## ScInAl4N6 (Cm), Cd substituting for Al (site 2 of 2), 8.33% Cd
PBE results
lattice constant a: 5.719 Å
lattice constant b: 9.937 Å
lattice constant c: 5.192 Å
mean distance from the doped site to its 4 nearest neighbours: 2.212 Å
change in volume per atom: 2.725 %